First-principles data

crystal  symmetry  functional  theoretical minimum direct band gap [eV]
InAl5Sb6  Pmm2  PBE  1.146